Computed values

monoclinic Ba$_{2}$PdP (P2$_{1}$/m, #11); r2SCAN+rVV10; absorption of a small sphere in water (400 to 700 nm) 15 μm²/μm³; absorption of a small sphere in water (700 to 1350 nm) 6.5 μm²/μm³
cubic NbMnRuGe (F$\bar{4}$3m, #216); r²SCAN; absorption of a small sphere in water (400 to 700 nm) 5.2 μm²/μm³; absorption of a small sphere in water (700 to 1350 nm) 0.67 μm²/μm³
orthorhombic Cu$_{3}$Al (Pmmm, #47); r²SCAN; absorption of a small sphere in water (400 to 700 nm) 24 μm²/μm³; absorption of a small sphere in water (700 to 1350 nm) 1.8 μm²/μm³
MgPt9Ga2 (P4/mmm); r²SCAN; absorption of a small sphere in water (400 to 700 nm) 10 μm²/μm³; absorption of a small sphere in water (700 to 1350 nm) 4.5 μm²/μm³
trigonal Mg$_{6}$Rh$_{2}$Au (P$\bar{3}$m1, #164); r²SCAN; absorption of a small sphere in water (400 to 700 nm) 19 μm²/μm³; absorption of a small sphere in water (700 to 1350 nm) 6.2 μm²/μm³
monoclinic Y$_{2}$Ru$_{2}$Zn$_{3}$ (C2/m, #12); r²SCAN; absorption of a small sphere in water (400 to 700 nm) 15 μm²/μm³; absorption of a small sphere in water (700 to 1350 nm) 5.3 μm²/μm³
orthorhombic CaAuIn$_{4}$ (Cmcm, #63); r²SCAN; absorption of a small sphere in water (400 to 700 nm) 11 μm²/μm³; absorption of a small sphere in water (700 to 1350 nm) 3.1 μm²/μm³
tetragonal CaScTiIr$_{2}$ (I$\bar{4}$m2, #119); r²SCAN; absorption of a small sphere in water (400 to 700 nm) 14 μm²/μm³; absorption of a small sphere in water (700 to 1350 nm) 6.3 μm²/μm³